Simulation summary

Within rev-vdW-DF2, the band of the symmetric Si-C stretch of CH3 bonded to Si (mixed with the symmetric Si-O stretch of O bonded to two Si; one mode per cell) at the reacting site before the step O-SiMe3* + ZrCp(NMe2)3 → O-Zr(C5H5)(NMe2)2* + SiMe3(NMe2) (earlier: SiMe3(NMe2) binds at O-H and loses NMe2 as HNMe2) on α-cristobalite SiO2(101) with 4.9 single silanols per nm² (1.6 nm² cell) is found to have an average interatomic distance in the bonds that stretch of 1.871 angstrom.